1. K2TcOF4 [P4/mmm, no. 123]: r²SCAN enthalpy of formation -2.6 eV/atom
2. TiMn4Co5 [P4/mmm]: GGA-PBE crystallographic density Dx 7.79 g/cc, formation energy with respect to competing phases 28 meV/atom, cohesive energy Ec 4.69 eV/atom, total DOS at the Fermi energy 0.74 per eV per atom
3. YReIr [Imma], no spin: r²SCAN volume per atom 18 A^3/atom
4. CeGaI [P-3m1, no. 164]: r2SCAN+rVV10 highest magnetic moment on any atom 1.06 Bohr magnetons, saturation magnetic polarisation Js 0.00 T, energetic preference for ferromagnetism over the lowest-lying alternative ordering -7 meV per magnetic atom
5. Be7B26 [P1]: r2SCANh calculated lowest direct bandgap 1.16 eV, crystallographic density Dx 2.33 g/cc
6. Tl2PbTe2 [P-3m1, no. 164]: r2SCAN+rVV10 calculated band gap 0.3 eV
7. SmAu4Cd3 [Im-3m]: r²SCAN volume per atom 21 A^3/atom
8. NaLi4Mg(BO3)(CO3)2 [Pm], no spin: HSE calculated lowest direct bandgap 6.15 eV, crystallographic density Dx 2.36 g/cc